First-principles data

elementary step CHCHCCHCHO* + * → CHCHCCHCO* + H* on Cu(111) by harmonic transition-state theory on rev-vdW-DF2 (remark: this method missed its lab check on barriers) => log10 of the forward rate constant in s⁻¹ (200 °C) 6.1, log10 of the forward rate constant in s⁻¹ (300 °C) 7.4, log10 of the forward rate constant in s⁻¹ (400 °C) 8.3, log10 of the backward rate constant in s⁻¹ (300 °C, per site at unit coverages) 10.1
elementary step AlCl2* + * → AlCl* + Cl* on Rh(211) by harmonic transition-state theory on RPBE//rev-vdW-DF2 => log10 of the forward rate constant in s⁻¹ (200 °C) 13.0, log10 of the forward rate constant in s⁻¹ (300 °C) 13.0, log10 of the forward rate constant in s⁻¹ (400 °C) 12.9, log10 of the backward rate constant in s⁻¹ (300 °C, per site at unit coverages) 7.6
elementary step CH2CO* + * → CH2C* + O* on Ru(10-15) by harmonic transition-state theory on rev-vdW-DF2 (remark: this method missed its lab check on barriers) => log10 of the forward rate constant in s⁻¹ (200 °C) 9.3, log10 of the forward rate constant in s⁻¹ (300 °C) 9.9, log10 of the forward rate constant in s⁻¹ (400 °C) 10.4, log10 of the backward rate constant in s⁻¹ (300 °C, per site at unit coverages) -0.9, log10 of the reaction probability per collision from the gas (300 °C) 0.0
step in which adsorbed CH2C(CH)CH2 and adsorbed O react to give adsorbed CH2C(C)CH2 and adsorbed OH on Mo(111) by harmonic transition-state theory on RPBE//rev-vdW-DF2 => log10 of the forward rate constant in s⁻¹ (200 °C, per site at unit coverages) 6.0, log10 of the forward rate constant in s⁻¹ (300 °C, per site at unit coverages) 7.2, log10 of the forward rate constant in s⁻¹ (400 °C, per site at unit coverages) 8.1, log10 of the backward rate constant in s⁻¹ (300 °C, per site at unit coverages) 6.9
the reaction CH3CH2CH* → CH3CH2C* + H* on Si-terminated C54-TiSi2(111) by harmonic transition-state theory on RPBE//rev-vdW-DF2 => log10 of the forward rate constant in s⁻¹ (200 °C) 7.3, log10 of the forward rate constant in s⁻¹ (300 °C) 8.3, log10 of the forward rate constant in s⁻¹ (400 °C) 9.0, log10 of the backward rate constant in s⁻¹ (300 °C, per site at unit coverages) 10.0
the reaction CH4* → CH3* + H* on Al/Ni-terminated NiAl(110) precovered with 5.3 CH3 per nm², 0.94 nm² cell by harmonic transition-state theory on optB88-vdW//rev-vdW-DF2 (remark: the same calculation in rev-vdW-DF2 missed its lab check on clean surfaces' barriers) => log10 of the forward rate constant in s⁻¹ (200 °C) -4.5, log10 of the forward rate constant in s⁻¹ (300 °C) -1.9, log10 of the forward rate constant in s⁻¹ (400 °C) 0.0, log10 of the backward rate constant in s⁻¹ (300 °C, per site at unit coverages) 5.8, log10 of the reaction probability per collision from the gas (300 °C, if the layer doesn't block it) -12.7
the reaction CH2OH* → CH2* + OH* on Sc/Si-terminated ScSi(010) (axes c < a < b) by harmonic transition-state theory on r²SCAN+rVV10//rev-vdW-DF2 (remark: the same calculation in rev-vdW-DF2 missed its lab check on barriers) => log10 of the forward rate constant in s⁻¹ (200 °C) 6.8, log10 of the forward rate constant in s⁻¹ (300 °C) 8.0, log10 of the forward rate constant in s⁻¹ (400 °C) 8.8
CH3OH* → CH3* + OH* on Si-terminated PtSi(011) (b < a < c) by harmonic transition-state theory on rev-vdW-DF2 (remark: this method missed its lab check on barriers) => log10 of the forward rate constant in s⁻¹ (200 °C) 6.2, log10 of the forward rate constant in s⁻¹ (300 °C) 7.5, log10 of the forward rate constant in s⁻¹ (400 °C) 8.5, log10 of the backward rate constant in s⁻¹ (300 °C, per site at unit coverages) -14.6, log10 of the reaction probability per collision from the gas (300 °C) -2.3
dissociation of adsorbed CH2N into adsorbed HCN and H on Ni/Si-terminated NiSi(010) (b < a < c setting) by harmonic transition-state theory on r²SCAN+rVV10//rev-vdW-DF2 (remark: the same calculation in rev-vdW-DF2 missed its lab check on barriers) => log10 of the forward rate constant in s⁻¹ (200 °C) 3.6, log10 of the forward rate constant in s⁻¹ (300 °C) 5.3, log10 of the forward rate constant in s⁻¹ (400 °C) 6.6, log10 of the backward rate constant in s⁻¹ (300 °C, per site at unit coverages) 3.7
CH2C(CH)OH(a) → CH2COH(a) + CH(a) on the iridium (111) surface by harmonic transition-state theory on r²SCAN+rVV10//rev-vdW-DF2 (remark: the same calculation in rev-vdW-DF2 missed its lab check on barriers) => log10 of the forward rate constant in s⁻¹ (200 °C) 7.4, log10 of the forward rate constant in s⁻¹ (300 °C) 8.3, log10 of the forward rate constant in s⁻¹ (400 °C) 9.0, log10 of the backward rate constant in s⁻¹ (300 °C, per site at unit coverages) 2.9
dissociation step SiF3N(CH3)2(a) → N(CH3)2(a) + SiF3(a) on the Si-terminated (10-11) slab of hexagonal MoSi2 by harmonic transition-state theory on rev-vdW-DF2 (remark: this method missed its lab check on barriers; the saddle is mainly another motion than the bond's breaking) => log10 of the forward rate constant in s⁻¹ (200 °C) 5.4, log10 of the forward rate constant in s⁻¹ (300 °C) 6.4, log10 of the forward rate constant in s⁻¹ (400 °C) 7.0, log10 of the backward rate constant in s⁻¹ (300 °C, per site at unit coverages) 2.5, log10 of the reaction probability per collision from the gas (300 °C) -6.5
SiClN(CH3)2* -> SiN(CH3)2* + Cl* on δ-Ni2Si(100) with Ni termination, in the b < a < c setting by harmonic transition-state theory on RPBE//rev-vdW-DF2 => log10 of the forward rate constant in s⁻¹ (200 °C) 11.2, log10 of the forward rate constant in s⁻¹ (300 °C) 11.7, log10 of the forward rate constant in s⁻¹ (400 °C) 12.0, log10 of the backward rate constant in s⁻¹ (300 °C, per site at unit coverages) 10.3
AlH(N(CH3)3)* → AlH* + N(CH3)3* on the Co(0001) surface by harmonic transition-state theory on RPBE//rev-vdW-DF2 => log10 of the forward rate constant in s⁻¹ (200 °C) 6.3, log10 of the forward rate constant in s⁻¹ (300 °C) 7.6, log10 of the forward rate constant in s⁻¹ (400 °C) 8.5, log10 of the backward rate constant in s⁻¹ (300 °C, per site at unit coverages) 12.2
surface reaction Al(CH3CH(CH2)CH3)3Cl(ads) → Al(CH3CH(CH2)CH3)3(ads) + Cl(ads) on Al3Ti(110) with Al termination by harmonic transition-state theory on optB88-vdW//rev-vdW-DF2 (remark: the same calculation in rev-vdW-DF2 missed its lab check on barriers; only an estimate, as no saddle converged) => log10 of the forward rate constant in s⁻¹ (200 °C) 7.7, log10 of the forward rate constant in s⁻¹ (300 °C) 8.6, log10 of the forward rate constant in s⁻¹ (400 °C) 9.3, log10 of the backward rate constant in s⁻¹ (300 °C, per site at unit coverages) 10.9
reaction Sc(acac)* → Sc(CH3C(O)CHC(CH2)O)* + H* on Al/Sc-terminated Al3Sc(111), acac: acetylacetonate by harmonic transition-state theory on RPBE//rev-vdW-DF2 => log10 of the forward rate constant in s⁻¹ (200 °C) 1.2, log10 of the forward rate constant in s⁻¹ (300 °C) 3.2, log10 of the forward rate constant in s⁻¹ (400 °C) 4.6, log10 of the backward rate constant in s⁻¹ (300 °C, per site at unit coverages) 6.8
Al(C2H5)3(ads) + Ti(CH3)Cl3(ads) → Al(C2H5)3Cl(ads) + Ti(CH3)Cl2(ads) on Al-terminated γ-TiAl(110) by harmonic transition-state theory on optB88-vdW//rev-vdW-DF2 (remark: the same calculation in rev-vdW-DF2 missed its lab check on barriers; the saddle is only one stage's, and another may be higher; DFT didn't follow the whole path) => log10 of the forward rate constant in s⁻¹ (200 °C, per site at unit coverages) 8.5, log10 of the forward rate constant in s⁻¹ (300 °C, per site at unit coverages) 9.6, log10 of the forward rate constant in s⁻¹ (400 °C, per site at unit coverages) 10.4, log10 of the backward rate constant in s⁻¹ (300 °C, per site at unit coverages) 10.9
reaction Ti(N(CH3)2)2(NH)* → Ti(N(CH3)2)2N* + H* on N/Ti-terminated TiN(100) by harmonic transition-state theory on rev-vdW-DF2 (remark: this method missed its lab check on barriers) => log10 of the forward rate constant in s⁻¹ (200 °C) 0.9, log10 of the forward rate constant in s⁻¹ (300 °C) 2.8, log10 of the forward rate constant in s⁻¹ (400 °C) 4.2, log10 of the backward rate constant in s⁻¹ (300 °C, per site at unit coverages) 8.1
decomposition of surface-bound AlH(CH3)F to surface-bound AlHF and CH3 on aluminum-terminated RuAl(100) by harmonic transition-state theory on RPBE//rev-vdW-DF2 => log10 of the forward rate constant in s⁻¹ (200 °C) -1.6, log10 of the forward rate constant in s⁻¹ (300 °C) 0.9, log10 of the forward rate constant in s⁻¹ (400 °C) 2.7, log10 of the backward rate constant in s⁻¹ (300 °C, per site at unit coverages) 5.4, log10 of the reaction probability per collision from the gas (300 °C) -2.4
reaction MoHCp2* → MoCp2* + H* on Si-terminated Mo3Si(110) by harmonic transition-state theory on RPBE//rev-vdW-DF2 => log10 of the forward rate constant in s⁻¹ (200 °C) 10.0, log10 of the forward rate constant in s⁻¹ (300 °C) 10.6, log10 of the forward rate constant in s⁻¹ (400 °C) 11.0, log10 of the backward rate constant in s⁻¹ (300 °C, per site at unit coverages) 13.1
step in which adsorbed RhF5 and adsorbed AlH3F react to give adsorbed RhHF5 and adsorbed AlH2F on Al/Rh-terminated RhAl(110) by harmonic transition-state theory on r²SCAN+rVV10//rev-vdW-DF2 (remark: the same calculation in rev-vdW-DF2 missed its lab check on barriers; only an estimate, as no saddle converged; further bonds break past the saddle) => log10 of the forward rate constant in s⁻¹ (200 °C, per site at unit coverages) -5.0, log10 of the forward rate constant in s⁻¹ (300 °C, per site at unit coverages) -1.9, log10 of the forward rate constant in s⁻¹ (400 °C, per site at unit coverages) 0.4
the reaction cyclo[CH2CH2CH2CH2CH]* → cyclo[CH2CH2CH2CHCH]* + H* on Si-terminated HfSi(210) (axes b < c < a) by harmonic transition-state theory on rev-vdW-DF2 (remark: this method missed its lab check on barriers) => log10 of the forward rate constant in s⁻¹ (200 °C) 10.5, log10 of the forward rate constant in s⁻¹ (300 °C) 11.0, log10 of the forward rate constant in s⁻¹ (400 °C) 11.3, log10 of the backward rate constant in s⁻¹ (300 °C, per site at unit coverages) 9.4